Calculated properties

crystal & space group & case & theory & remark & result \\
\hline
HfZrO4 & Pc & Mg on Hf's site next to W on Hf's site, an ordered alloy, in its lowest form at each charge & DFT (r2SCAN) & not checked against measurements & transition level above valence band (-1/-2) 3.17 eV; pressure coefficient of the transition level's height above the valence band (-1/-2) 15 meV/GPa; pressure coefficient of the transition level's depth below the conduction band (-1/-2) -2 meV/GPa \\
α-cristobalite SiO2(101) with 4.9 single silanols per nm² & - & reaction O-Y(MeCp)2* + H2O → O-Y(MeCp)(OH)* + MeCpH (co-reactant's ligand exchange; following O-H* + Y(MeCp)3 → O-Y(MeCp)2* + MeCpH; the grafted Y is bonded to one O and one OH of the surface), 1.63 nm² cell & HSE06-D3(BJ)//r2SCAN+rVV10 with a ωB97M-V cluster correction & not checked against measurements & reaction energy (from the separated reactants to the separated products) 0.81 eV; reaction energy (from the separated reactants to the adsorbed products, before desorption) -0.37 eV; desorption energy of the gaseous product 1.18 eV \\
amorphous mixed oxide of indium, gallium and zinc in the atomic proportions 1:1:4 & - & O atom (bonded to 1 In and 3 Zn; 3.45 Å from the defect) at an O vacancy holding one H (charge -1; as H on metal; the missing O was bonded to 1 In and 2 Zn; nearest metals Zn at 1.6 Å, Zn at 1.8 Å, In at 1.8 Å, Zn at 2.8 Å and In at 2.9 Å) & DFT (r2SCAN) & such values missed their lab check; a learned potential made the glass; metals trap two of the electrons, and in HSE06 such forms are almost never as stable as charge +1; the sign means little, as η is near 1 & quadrupole coupling C_Q of ¹⁷O -2.47 MHz; field-gradient asymmetry η 0.92 \\
clean RuO₂(110) surface & - & ordered monolayer of the alcohol C12H26O (R-OH → RO* + H*, R = dodecyl, H* on a surface anion), coverage 3.4 molecules nm⁻², 2 per surface cell & BEEF-vdW on rev-vdW-DF2 geometries & not checked against measurements; r2SCAN+rVV10's magnetism here may be an artefact; without spin, though the layer may be magnetic & reaction energy per molecule (from the uncoated surface and the gas, negative if favourable) -1.97 eV \\
RhSi & Pnma & interstitial Sb & PBEsol on r2SCAN geometries & not checked against measurements; it pushes an atom of Si off its site & solution energy (against bulk Sb) 3.76 eV \\
a-In-Zn-O (cation ratio In:Zn = 1:2) & - & O atom (bonded to 1 In and 3 Zn; 3.67 Å from the defect) at an O vacancy holding one H (charge +1; as H on metal; the missing O was bonded to 1 In and 3 Zn; nearest metals Zn at 1.9 Å, Zn at 1.9 Å, In at 2.4 Å, Zn at 2.8 Å and In at 3.0 Å) & DFT (r2SCAN) & not checked against measurements; a learned potential made the glass; includes a lasting rearrangement of the glass; without the cell's charged background, about 0.2 eV higher per unit of positive charge; with the core hole its sign may differ & initial-state O 1s binding-energy shift (relative to its element's mean in the defect-free film) -0.12 eV; initial-state O 1s binding-energy shift (relative to the same atom without the defect) -0.14 eV \\
clean GaAs(110) & - & intact adsorbed SiMe3(NHSiMe3), surface coverage 0.74 nm⁻² & r2SCAN on r2SCAN+rVV10 geometries & - & shift of the vacuum level by the adsorbate (relative to the adsorbate-free surface) -0.99 eV \\
MgO & - & Pb_{Mg}, [defect] = 1×10²⁰ cm⁻³, q = +2, ignoring scattering from mobile carriers & PBEsol (partly with r2SCAN force constants) + T-matrix and Boltzmann transport & the same calculation in r2SCAN missed its lab check on dopants that give free carriers; the defect's scattering is probably a little low & reduction of the lattice thermal conductivity at 300 K 37 %; added thermal resistivity at 300 K 11 m K/kW \\
amorphous mixed oxide of indium, gallium and zinc in the atomic proportions 1:3:6 & - & O atom (of a hydroxyl; neighbours Ga at 1.92 Å (which has 4 O), Zn at 1.98 Å (4 O); H at 0.980 Å; 0.98 Å from the defect) at interstitial H (charge -1; as a hydroxyl; nearest metals Zn at 2.4 Å, Ga at 2.4 Å, Ga at 2.6 Å, Ga at 2.8 Å and Zn at 3.1 Å) & LAK on r2SCAN geometries & such values missed their lab check; a learned potential made the glass; metals trap two of the electrons, and in HSE06 such forms are almost never as stable as charge +1 & quadrupole coupling C_Q of ¹⁷O -5.56 MHz; field-gradient asymmetry η 0.77 \\
gaseous cyclo[C(CHCHO)CHCHCHCH] & - & 10 Pa in 100 Pa N₂ & unimolecular rate theory on PBE0-D3(BJ) & the same calculation in ωB97M-V missed its lab check on main-group rates; faster routes may be missing & log10 of an upper bound on the total one-step unimolecular decomposition rate in s⁻¹ (100 °C) -23.7; log10 of an upper bound on the total one-step unimolecular decomposition rate in s⁻¹ (200 °C) -15.1; log10 of an upper bound on the total one-step unimolecular decomposition rate in s⁻¹ (300 °C) -9.5; log10 of an upper bound on the total one-step unimolecular decomposition rate in s⁻¹ (400 °C) -5.6; temperature at which an upper bound on the total one-step unimolecular decomposition rate reaches 0.01 s⁻¹ 525 °C \\
O loss from MoO₂Br₂* to give MoOBr₂* and O* on the Si-terminated (112) facet of tetragonal-phase MoSi₂ already carrying 8.1 Cl adatoms per nm² & - & slab cell with a surface area of 1.24 nm² & harmonic transition-state theory on r2SCAN+rVV10//rev-vdW-DF2 & the same calculation in rev-vdW-DF2 missed its lab check on clean surfaces' barriers; the surface itself rearranges; an adsorbed state may be short-lived; the layer has a lower arrangement that the search missed; the layer rearranges into a higher form than its reference, and a lower one may exist; may include a further rebuilding of the surface; may be too fast, as any rise to the separated fragments isn't counted & log10 of the forward rate constant in s⁻¹ (200 °C) 11.6; log10 of the forward rate constant in s⁻¹ (300 °C) 11.6; log10 of the forward rate constant in s⁻¹ (400 °C) 11.5 \\
clean GaN(101̄0) & - & surface Ga atom (bonded to 3 N, and to C of the adsorbate; 0.2 Å above the adsorbate-free surface's top heavy atom) beside reacted AlMe2Cl (split into CH3AlCl (on Ga and N) and CH3 (on Ga)), surface coverage 1.01 nm⁻² & PBEsol ΔSCF on r2SCAN+rVV10 geometries & its lab check passed, but had no case like this; its calibration, in a metal, may not carry over; other products may be lower & core-level Ga 2p3/2 binding energy (from the vacuum level of the adsorbate-free surface, calibrated to one measured line) 1121.51 eV \\
Si–C bond cleavage by HF in the low-k organosilicate cluster model Si(OH)₃-CH₃ in aqueous solution & - & 1 M etchant, 4 more waters treated explicitly, associative channel, distinct from the lowest-lying path found & r2SCAN-D4/SMD//B3LYP-D4 & this method missed its lab check & Gibbs energy barrier at 25 °C (largest rise from the reactants or any minimum reached first) 149.8 kJ/mol \\
a-In-Ga-O (cation ratio In:Ga = 2:1) & - & O atom (bonded to 2 In and 1 Ga; 3.87 Å from the defect) (the higher in coupling of 2 such) at interstitial H (charge +1; as a hydroxyl; nearest metals In at 2.5 Å, In at 2.6 Å, In at 2.7 Å, In at 2.7 Å and Ga at 3.2 Å) & HSE06 on r2SCAN geometries & such values missed their lab check; a learned potential made the glass; the sign means little, as η is near 1 & quadrupole coupling C_Q of ¹⁷O 4.54 MHz \\
HfOF₂ in amorphous form & - & reaction Hf(NMe2)3* + F* → Hf vacancy + HfF(NMe2)3(g) at a top Hf atom (originally bonded to 6 F), 1.39 nm² slab cell & RPBE//r2SCAN+rVV10 & not checked against measurements; one site of one small amorphous model & desorption energy of the etch product -1.31 eV \\
bare C54-TiSi2(001) & - & surface Ti atom (bonded to 8 Si, and to Cl and Mo of the adsorbate; level with the adsorbate-free surface's top heavy atom; one of 2 alike) beside intact adsorbed MoCl5, coverage 0.64 per nm² & RPBE ΔSCF on r2SCAN+rVV10 geometries & its lab check passed, but had no case like this; the thin slab distorts; the surface is metastable, as it has a lower form; at best metastable, as a reacted form is lower & core-level Ti 2p3/2 binding-energy shift (relative to the substrate's own line) 0.63 eV \\